Computed values

[PBE] Al2B4P5N (space group Cm): ⟨d_NN⟩ for Al = 1.946 Å, ⟨d_NN⟩ for B = 1.779 Å
[PBE] aluminum gallium carbide Al₅Ga₇C₃ (space group P1): ⟨d_NN⟩ for Al = 2.284 Å